Calculated properties

r2SCAN meta-GGA run on scheelite-type BaWO4 (space group I41/a), neutral O vacancy finished: vacancy-induced change in total magnetic moment = 0.00 μ_B
r2SCANh run on monoclinic NaCu7Ga8O16 (space group No. 12) finished: net magnetization = 0.00 Bohr magnetons per atom